Calculated properties

hafnium metal (Hf) (P63/mmc, No. 194), Zr diffusion via vacancies, on the Hf sublattice, in a pair with one Hf vacancy | r²SCAN | μ(Zr) at the transition state 0 μ_B | defect relaxation volume in the saddle-point configuration -7.3 Å3 | d_min(Zr-Hf) at the TS 3.11 angstrom